DFT results

| Formula | Space group | System | Functional | Remark | Result |
|---|---|---|---|---|---|
| Mg2MnPd3Te3 | Imm2 | double counting: fixed, bands: r2scan, kelvin: 600 | r2SCAN+DMFT at 600 K with a fixed double counting | with mostly assumed scattering | DMFT power factor in the paramagnetic state at 600 K 0.3 μW/(cm K²); κ$_{el}$ (DMFT, PM phase, T = 600 K) 0.8 W/m·K |
| Mg2Fe3GeSi2N8 | P1 | - | r2SCAN+DMFT at 600 K with a fixed double counting | sensitive to the assumed scattering | DMFT power factor in the paramagnetic state at 600 K 0.0 μW/(cm K²) |
| Ta6Co16Si7 | Fm-3m | double counting: fixed, bands: r2scan, kelvin: 600 | r2SCAN+DMFT at 600 K with a fixed double counting | with mostly assumed scattering | DMFT power factor in the paramagnetic state at 600 K 0.1 μW/(cm K²); κ$_{el}$ (DMFT, PM phase, T = 600 K) 8.0 W/m·K |
| ScMnCo$_{4}$Al$_{2}$ | P4/mmm | double counting: fixed, bands: r2scan, kelvin: 600 | r2SCAN+DMFT at 600 K with a fixed double counting | sensitive to the assumed scattering | DMFT power factor in the paramagnetic state at 600 K 4.3 μW/(cm K²) |